DFT results

Compound & Symmetry & Theory & Remark & Magnetic moment per atom [μ_B/atom] \\
\hline
intermetallic CePtSn & F-43m & r2SCAN & - & 0.00 \\
ScNb3O6 & P-62m & HSE06 & - & 0.00 \\
Sr3FeVReO9 & P-3m1 & r2SCAN & - & 0.27 \\
thorium(IV) sulfide & P6_3/mmc & r²SCAN+D4 & - & 0.00 \\
intermetallic Ba2TlBi2 & Immm & r2SCAN & - & 0.00 \\
cesium tin bromide CsSn2Br5 & I4/mcm & r²SCAN+rVV10 & - & 0.00 \\
HoOs3IrP12 & R-3 & r2SCAN & 4f moments left out & 0.00 \\
intermetallic KAlSn5 & C2 & r²SCAN+rVV10 & - & 0.00 \\
intermetallic TiAuIn & P-4m2 & r2SCAN & - & 0.00 \\
strontium yttrium nitride Sr2Y3N4 & R-3m & PBEsol & - & 0.00 \\
intermetallic ScFeRh2 & P4/mmm & r2SCAN & the magnetic order is undecided & 0.00 \\
RhAlSi6 & R-3 & r2SCAN & - & 0.00 \\
SrNbO3 & I4/mcm & r2SCAN & - & 0.00 \\
ζ-V2O5 & C2/m & r2SCAN & - & 0.00 \\
LiIn2 & Immm & r2SCAN & - & 0.00 \\
Mg3VS4 & I4/mmm & r²SCAN+rVV10 & - & 0.00 \\
intermetallic TaNiPt2 & I4/mmm & r2SCAN & - & 0.00 \\
BeB2O4 & P-1 & r2SCAN & - & 0.00 \\
radium titanium oxide RaTiO3 & P4mm & r2SCAN & - & 0.00 \\
cadmium diphosphide & I4_122 & r2SCAN & - & 0.00 \\
zinc antimonide ZnSb2 & I4_122 & r²SCAN+rVV10 & - & 0.00 \\
zinc & Im-3m & r2SCAN & - & 0.00 \\
gallium aluminum selenide Ga5Al3Se12 & R3m & r²SCAN+rVV10 & - & 0.00 \\
CaMg5Ta2O2N6 & Pm & r2SCAN & - & 0.00 \\